Computed values

Q: What does DFT-HSE06 give for triclinic CoP3O9 (space group P-1, No. 2)?
A: The computed VBM–CBM gap is 2.71 eV.

Task: estimate the r²SCAN+U result for trigonal SrMoF6 (space group P312, No. 149).
Answer: electron density-of-states effective mass 16 m₀, effective density of states in the conduction band at room temperature 1.5e+21 cm^-3, separation between the lowest conduction band and the next one of the same spin 3.33 eV, spin splitting between the conduction band edges 1.15 eV, hole effective mass 27 m₀ and hole density-of-states effective mass 19 m₀

Task: estimate the DFT-r2SCAN result for CsCl-type ErZn.
Answer: atomic volume 21.6 A^3/atom

Q: What does r²SCAN + spin-orbit coupling give for monoclinic Ga3BN4 (space group Cm, No. 8)?
A: The band gap Eg including spin-orbit coupling (r2SCAN) is 2.77 eV.

Q: What does r²SCAN+U+rVV10 give for monoclinic CsBiFeCl6 (space group C2, No. 5)?
A: The magnetic moment per atom is 0.44 Bohr magnetons per atom.

Q: What does r²SCAN+rVV10 give for C13H9CdN5S5 (space group P-1)?
A: The average atomic basin volume of cadmium from Bader analysis is 15.7 Å3, the average atomic basin volume of carbon from Bader analysis is 10.9 Å3, the average atomic basin volume of nitrogen from Bader analysis is 17.0 Å3, the average atomic basin volume of hydrogen from Bader analysis is 5.7 Å3 and the average atomic basin volume of sulfur from Bader analysis is 29.0 Å3.

Q: What does DFT-r2SCAN give for hexagonal GdZn3As3 (space group P6_3/mmc, No. 194)?
A: The valence-band hole effective mass within the ab plane is 0.36 m₀ and the hole effective mass along the c axis is 0.87 m₀.

Task: estimate the DFT-r2SCAN result for orthorhombic LaCo2SnN (space group Cmcm, No. 63).
Answer: density of states at the Fermi level 0.40 per eV per atom

Q: What does DFT-r2SCAN give for rhombohedral ZrNi4Ga3 (space group R-3m, No. 166)?
A: The average atomic basin volume of zirconium from Bader analysis is 13.9 Å3, the average atomic basin volume of nickel from Bader analysis is 13.6 Å3 and the average atomic basin volume of gallium from Bader analysis is 12.8 Å3.

Q: What does r²SCAN+rVV10 shifted to the HSE06 gap give for monoclinic Cu3PdBr8 (space group C2/m, No. 12)?
A: The computed absorption edge offset above Eg is 0.26 eV, the direct-transition absorption onset at α = 10 × 10⁴ cm⁻¹ is 2.39 eV, the α at 589 nm (direct transitions only) is 0.80 per μm and the theoretical maximum power conversion efficiency of a 0.5 μm thick solar cell from direct absorption is 18.1 %.

Task: estimate the r²SCAN+U result for BiCu2RuO6 (space group C2/c).
Answer: magnetic moment per atom 0.10 Bohr magnetons per atom

Task: estimate the DFT-r2SCAN result for hexagonal AuHf3N2 (space group P6_3/mmc, No. 194).
Answer: atomic volume 14.4 A^3/atom